Simulation summary

compound & space group & case & functional & density of states within about 0.2 eV of the Fermi level [states/eV per atom] & spin polarisation near the Fermi level [%] & largest spin moment on one atom [μB] \\
\hline
FeCl₂F₆ & #148 & external pressure of 6 GPa & SCAN+rVV10 & 0.550 & 99.96 & 2.303 \\